{"compound": "C8H24Cl4N2Pb (110) surface", "space_group": "Cmc21, no. 36", "system": "terminated by half a plane of H over H (out of 3 H), H (out of H2Cl), C, C (out of CCl), half a plane of H, H, half a plane of H, half a plane of H, C, Cl (out of CCl), C, H, HCl (out of H2Cl), 2 H (out of 3 H), half a plane of H and Pb", "method": "r²SCAN+rVV10", "Δz of surface H (positive away from the slab center) [Å]": -0.33}
{"compound": "HfZrO4", "space_group": "Pc, no. 7", "system": "v(O)–Sc(Hf) center, atomically ordered alloy", "method": "HSE06", "pair binding energy (positive = bound) for (Sc(Hf)-v(O))^{+2} from Sc(Hf)^{0} + v(O)^{+2} [eV]": 0.47, "pair binding energy (positive = bound) for (Sc(Hf)-v(O))^{+1} from Sc(Hf)^{-1} + v(O)^{+2} [eV]": 0.77, "pair binding energy (positive = bound) for (Sc(Hf)-v(O))^{0} from Sc(Hf)^{-1} + v(O)^{+1} [eV]": 0.44, "pair binding energy (positive = bound) for (Sc(Hf)-v(O))^{-1} from Sc(Hf)^{-1} + v(O)^{0} [eV]": 0.02, "pair binding energy (positive = bound) for (Sc(Hf)-v(O))^{-2} from Sc(Hf)^{-1} + v(O)^{-1} [eV]": -0.20, "pair binding energy (positive = bound) for (Sc(Hf)-v(O))^{-3} from Sc(Hf)^{-1} + v(O)^{-2} [eV]": -0.28}
{"compound": "Cr3N2", "space_group": "R-3c, no. 167", "method": "r2SCAN", "magnetic moment per atom [μB/atom]": 0.4}
{"compound": "InGaZnO4", "space_group": "P2/m, no. 10", "system": "v(Zn)–Ga(Zn) center, atomically ordered alloy", "method": "HSE06", "metastable (0/+1) level relative to the valence band maximum [eV]": 0.98, "metastable (0/+1) level's depth below the conduction band minimum [eV]": 2.00, "metastable (−1/0) level relative to the valence band maximum [eV]": 0.82, "metastable (−1/0) level's depth below the conduction band minimum [eV]": 2.16}
{"compound": "Sc4In2O9", "space_group": "P-3c1", "system": "O vacancy, site 6f at 0.31 0 0.25, in the growth that favours it most", "method": "r²SCAN with HSE06 band edges", "formation energy at the VBM for charge state +2 [eV]": -3.64, "formation energy at the VBM for charge state +1 [eV]": -0.57, "formation energy at the VBM for charge state 0 [eV]": 2.80, "formation energy at the VBM for charge state -1 [eV]": 7.76, "formation energy at the VBM for charge state -2 [eV]": 12.75}
{"compound": "Mg3Au", "space_group": "P63/mmc", "system": "(10-10) surface, ending in half a plane of Mg over Mg2Au", "method": "r2SCAN", "surface energy per unit area [J/m^2]": 0.9}
{"compound": "tetragonal Er2Ge2O7", "system": "Al(Ge) center", "method": "r²SCAN with HSE06 band edges", "remark": "further charges may be stable", "zero-phonon line for electron capture in charge state 0 [eV]": 4.34, "dFC (electron capture, initial charge state 0) [eV]": 1.32, "average phonon energy for electron capture in charge state 0 [meV]": 56, "lower bound on the Huang–Rhys factor S for electron capture in charge state 0": 23.8, "classical barrier height Eb for radiationless electron capture at defect charge 0 [eV]": 1.73, "PL band maximum ħω_max for radiative capture of a CBM electron in charge state 0 [eV]": 3.02}
{"compound": "Zr3In", "space_group": "Pm-3m", "system": "(110) surface, ending in ZrIn over 2 Zr and, on the other side, ending in 2 Zr over ZrIn", "method": "r2SCAN", "mean surface energy γ [J/m^2]": 1.89, "mean direction-averaged surface stress (tensile positive) [N/m]": 1.7}